Simulation summary

r2SCAN meta-GGA run on rosiaite-type lead metaantimonate, 300 K finished: force from third-order IFCs as % of that from second-order IFCs at classical thermal displacements = 13, percentage share of four-phonon interactions in the scattering of heat-conducting phonons = 14, off-diagonal contribution to lattice thermal conductivity in percent = 4
r2SCAN meta-GGA run on AgO8W2Y (P2/c, monoclinic), 300 K finished: force from third-order IFCs as % of that from second-order IFCs at classical thermal displacements = 15, percentage share of four-phonon interactions in the scattering of heat-conducting phonons = 21, off-diagonal contribution to lattice thermal conductivity in percent = 42
r²SCAN+rVV10 run on tin monoxide (Pmn21, orthorhombic), 300 K finished: force from third-order IFCs as % of that from second-order IFCs at classical thermal displacements = 19, percentage share of four-phonon interactions in the scattering of heat-conducting phonons = 8, off-diagonal contribution to lattice thermal conductivity in percent = 0.00
r²SCAN+U run on magnesium manganite (I41/amd, tetragonal), 600 K finished: force from third-order IFCs as % of that from second-order IFCs at classical thermal displacements = 22, percentage share of four-phonon interactions in the scattering of heat-conducting phonons = 9, off-diagonal contribution to lattice thermal conductivity in percent = 8
r²SCAN+rVV10 run on GeSb2Se4 (R3m), at 300 K finished: force from third-order IFCs as % of that from second-order IFCs at classical thermal displacements = 19, percentage share of four-phonon interactions in the scattering of heat-conducting phonons = 9, off-diagonal contribution to lattice thermal conductivity in percent = 19
r2SCAN meta-GGA run on Ba2GaInO5 (Imma, orthorhombic), 300 K finished: force from third-order IFCs as % of that from second-order IFCs at classical thermal displacements = 18, percentage share of four-phonon interactions in the scattering of heat-conducting phonons = 18, off-diagonal contribution to lattice thermal conductivity in percent = 25
r2SCAN meta-GGA run on Sc2Te (Pnma), at 600 K finished: force from third-order IFCs as % of that from second-order IFCs at classical thermal displacements = 25, percentage share of four-phonon interactions in the scattering of heat-conducting phonons = 9, off-diagonal contribution to lattice thermal conductivity in percent = 22
r2SCAN meta-GGA run on OScSe2Y (P4/nmm, tetragonal), 600 K finished: force from third-order IFCs as % of that from second-order IFCs at classical thermal displacements = 24, percentage share of four-phonon interactions in the scattering of heat-conducting phonons = 19, off-diagonal contribution to lattice thermal conductivity in percent = 7
r²SCAN+rVV10 run on CrInSe3 (Pnma, orthorhombic), 300 K finished: force from third-order IFCs as % of that from second-order IFCs at classical thermal displacements = 18, percentage share of four-phonon interactions in the scattering of heat-conducting phonons = 9, off-diagonal contribution to lattice thermal conductivity in percent = 2
r2SCAN meta-GGA run on Al7GaN8 (Cm, monoclinic), 600 K finished: force from third-order IFCs as % of that from second-order IFCs at classical thermal displacements = 17, percentage share of four-phonon interactions in the scattering of heat-conducting phonons = 4
r²SCAN+rVV10 run on CaSc2Se4 (P2/m, monoclinic), 300 K finished: force from third-order IFCs as % of that from second-order IFCs at classical thermal displacements = 18, percentage share of four-phonon interactions in the scattering of heat-conducting phonons = 5, off-diagonal contribution to lattice thermal conductivity in percent = 3
r²SCAN+rVV10 run on In2Se4Yb (Cccm, orthorhombic), 300 K finished: force from third-order IFCs as % of that from second-order IFCs at classical thermal displacements = 20, percentage share of four-phonon interactions in the scattering of heat-conducting phonons = 9, off-diagonal contribution to lattice thermal conductivity in percent = 14
r2SCAN meta-GGA run on Bi2BrO4Tb (P4/mmm, tetragonal), 300 K finished: force from third-order IFCs as % of that from second-order IFCs at classical thermal displacements = 15, percentage share of four-phonon interactions in the scattering of heat-conducting phonons = 11, off-diagonal contribution to lattice thermal conductivity in percent = 3
r²SCAN+U run on O7Si2V2 (Fd-3m, cubic), 300 K finished: force from third-order IFCs as % of that from second-order IFCs at classical thermal displacements = 10, percentage share of four-phonon interactions in the scattering of heat-conducting phonons = 11, off-diagonal contribution to lattice thermal conductivity in percent = 29
r2SCAN meta-GGA run on Mg7N6Si (Ibam, orthorhombic), 600 K finished: force from third-order IFCs as % of that from second-order IFCs at classical thermal displacements = 21, percentage share of four-phonon interactions in the scattering of heat-conducting phonons = 14, off-diagonal contribution to lattice thermal conductivity in percent = 27
r2SCAN meta-GGA run on NaO3RbTi (C2/c, monoclinic), 600 K finished: force from third-order IFCs as % of that from second-order IFCs at classical thermal displacements = 24, percentage share of four-phonon interactions in the scattering of heat-conducting phonons = 26, off-diagonal contribution to lattice thermal conductivity in percent = 19